Computed values

Calculations on the (10-10) surface of Y5Si3C (P63/mcm) (ending in Si over Y) with r²SCAN yield a perpendicular relaxation of the outermost silicon atoms away from the slab's central plane of -0.17 angstrom.
Calculations on a (10-11) slab of CsSb(PO4)2 (P-3, #147) (top layer half a layer of Cs, then O) with r²SCAN yield a perpendicular relaxation of the outermost cesium atoms away from the slab's central plane of 0.00 angstrom.
Calculations on the (101) surface of SrNi2As2 (I4/mmm) (ending in As over Ni) with r²SCAN yield a perpendicular relaxation of the outermost arsenic atoms away from the slab's central plane of 0.06 angstrom.
Calculations on the (110) surface of PbTe3 (P4/mmm) (ending in PbTe3 over PbTe3) with r2SCAN+rVV10 yield a perpendicular relaxation of the outermost lead atoms away from the slab's central plane of -0.11 angstrom.
With r²SCAN, we obtain for the (012) surface of Ti3W (P21/m) (ending in Ti3W over Ti3W) a perpendicular relaxation of the outermost tungsten atoms away from the slab's central plane of -0.13 angstrom.
With r2SCAN+rVV10, we obtain for a (001) slab of laurionite-type barium hydroxide iodide (top layer I, then H) a perpendicular relaxation of the outermost iodine atoms away from the slab's central plane of -0.02 angstrom.
Calculations on a (0001) slab of rhombohedral LaNiO3 (top layer half a layer of Ni, then LaO3) with r²SCAN yield a perpendicular relaxation of the outermost nickel atoms away from the slab's central plane of -0.53 angstrom.
With r²SCAN, we obtain for the (101) surface of YPd5Ga2 (I4/mmm) (ending in half a plane of Pd over Pd and Ga) a perpendicular relaxation of the outermost palladium atoms away from the slab's central plane of -0.20 angstrom.
Calculations on a (10-10) slab of Ba6NiPd (P-31c, #163) (top layer Ba4Pd, then Ba4Ni2) with r²SCAN yield a perpendicular relaxation of the outermost palladium atoms away from the slab's central plane of -0.41 angstrom.
Calculations on the (101) surface of α-SnSe (Pnma) (ending in half a plane of Sn over Sn) with r2SCAN+rVV10 yield a perpendicular relaxation of the outermost tin atoms away from the slab's central plane of -0.63 angstrom.
Calculations on a (10-11) slab of Ba3In(BO3)3 (R-3, #148) (top layer half a layer of InO2, then 2 O) with r²SCAN yield a perpendicular relaxation of the outermost indium atoms away from the slab's central plane of -0.22 angstrom.
Calculations on a (311) slab of NbRuB (Pmma, #51) (top layer RuB, then 2 B) with r²SCAN yield a perpendicular relaxation of the outermost boron atoms away from the slab's central plane of -0.10 angstrom and a perpendicular relaxation of the outermost ruthenium atoms away from the slab's central plane of -0.24 angstrom.
With r²SCAN, we obtain for a (110) slab of PuRh2 (Fd-3m, #227) (top layer half a layer of Rh, then PuRh, Rh, PuRh, Rh, PuRh, Rh and PuRh) a perpendicular relaxation of the outermost rhodium atoms away from the slab's central plane of -0.35 angstrom.
Calculations on a (01-12) slab of Ba2ZnTeO6 (R-3m, #166) (top layer Ba, then O) with r²SCAN yield a perpendicular relaxation of the outermost barium atoms away from the slab's central plane of -0.36 angstrom.
Calculations on a (100) slab of AgTeO2(NO3) (Pbcn, #60) (top layer O, then O and AgTeON) with r²SCAN yield a perpendicular relaxation of the outermost oxygen atoms away from the slab's central plane of 0.07 angstrom.
With r²SCAN, we obtain for a (110) slab of MgCd2S3 (Cmc21, #36) (top layer MgCdS2, then Cd2S2) a perpendicular relaxation of the outermost sulfur atoms away from the slab's central plane of 0.11 angstrom, a perpendicular relaxation of the outermost cadmium atoms away from the slab's central plane of -0.43 angstrom and a perpendicular relaxation of the outermost magnesium atoms away from the slab's central plane of -0.40 angstrom.
Calculations on a (100) slab of Tm2Cu2In (P4/mbm, #127) (top layer Tm, then Cu) with r²SCAN yield a perpendicular relaxation of the outermost thulium atoms away from the slab's central plane of -0.15 angstrom.
With r2SCAN+U, we obtain for a (112) slab of CuNiCr2O8 (C2/m, #12) (top layer O, then 2 O, O and Cr) a perpendicular relaxation of the outermost oxygen atoms away from the slab's central plane of 1.07 angstrom.
Calculations on a (001) slab of MgF2 (magnesium fluoride) (Pbcn, #60) (top layer F, then Mg) with r²SCAN yield a perpendicular relaxation of the outermost fluorine atoms away from the slab's central plane of -0.06 angstrom.
Calculations on the (100) surface of UTcC2 (Pnma) (ending in UTc over C) with r²SCAN yield a perpendicular relaxation of the outermost uranium atoms away from the slab's central plane of -0.08 angstrom and a perpendicular relaxation of the outermost technetium atoms away from the slab's central plane of -0.29 angstrom.
Calculations on a (110) slab of TbPdGa2 (Cmcm, #63) (top layer 2 Ga, then Pd) with r²SCAN yield a perpendicular relaxation of the outermost gallium atoms away from the slab's central plane of -0.17 angstrom.
With r²SCAN, we obtain for the (110) surface of ZnNi2O4 (I41/a) (ending in half a plane of Zn over O) a perpendicular relaxation of the outermost zinc atoms away from the slab's central plane of -0.72 angstrom.
Calculations on a (001) slab of SrCa2Ag (Cmcm, #63) (top layer Ca, then SrAg) with r²SCAN yield a perpendicular relaxation of the outermost calcium atoms away from the slab's central plane of -0.08 angstrom.
Calculations on a (061) slab of Cs3AlGe2O7 (C2/c, #15) (top layer half a layer of O, then AlO (out of CsAlGe2O2), Cs, CsGe2O (out of CsAlGe2O2), half a layer of O and CsO) with r²SCAN yield a perpendicular relaxation of the outermost oxygen atoms away from the slab's central plane of 0.00 angstrom.
Calculations on a (100) slab of YbTl (Pm-3m, #221) (top layer half a layer of Tl, then Yb) with r²SCAN yield a perpendicular relaxation of the outermost thallium atoms away from the slab's central plane of -0.08 angstrom.
With r2SCAN+rVV10, we obtain for a (001) slab of Zn3Sb2 (trizinc diantimonide) (C2/m, #12) (top layer Zn, then Sb) a perpendicular relaxation of the outermost zinc atoms away from the slab's central plane of -1.52 angstrom.
Calculations on a (101) slab of D022 titanium trialuminide (I4/mmm, #139) (top layer half a layer of Al, then Al and Ti) with r²SCAN yield a perpendicular relaxation of the outermost aluminum atoms away from the slab's central plane of -0.13 angstrom.
With r²SCAN, we obtain for a (010) slab of ordered Hf0.5Ti0.5O2 (Cmmm, #65) (top layer O, then HfTiO2) a perpendicular relaxation of the outermost oxygen atoms away from the slab's central plane of 0.03 angstrom.
Calculations on the (110) surface of Heusler ScNi2Sn (Fm-3m) (ending in ScNi2Sn over ScNi2Sn) with r²SCAN yield a perpendicular relaxation of the outermost scandium atoms away from the slab's central plane of 0.09 angstrom, a perpendicular relaxation of the outermost nickel atoms away from the slab's central plane of -0.18 angstrom and a perpendicular relaxation of the outermost tin atoms away from the slab's central plane of 0.08 angstrom.
With r²SCAN, we obtain for a (310) slab of Zn2MnPd2O8 (C2/m, #12) (top layer O, then O) a perpendicular relaxation of the outermost oxygen atoms away from the slab's central plane of -0.05 angstrom.
With r²SCAN, we obtain for a (001) slab of RuAl2 (Fddd, #70) (top layer RuAl2, then RuAl2) a perpendicular relaxation of the outermost ruthenium atoms away from the slab's central plane of -0.07 angstrom and a perpendicular relaxation of the outermost aluminum atoms away from the slab's central plane of 0.08 angstrom.
Calculations on a (31-1) slab of Sc2Rh2Ga3 (C2/m, #12) (top layer Rh, then Sc) with r²SCAN yield a perpendicular relaxation of the outermost rhodium atoms away from the slab's central plane of -0.28 angstrom.